DFT results

compound & system & theory & TS distance between the Ga and As atoms that become bonded [Å] & TS distance between the C and As atoms that become bonded [Å] & d(Ga–C) at the TS (bond cleaved) [Å] & lower bound on the imaginary frequency of the transition state [cm⁻¹] \\
\hline
bare GaAs(001)-β2(2×4) & reaction Ga(CH3)3(g) → Ga(CH3)2* + CH3* (dissociative adsorption) at the two atoms of one dimer (bare As and bare As), the dimer is a top one, 2.55 nm² cell & r²SCAN+rVV10 & 4.20 & 2.25 & 2.44 & 153 \\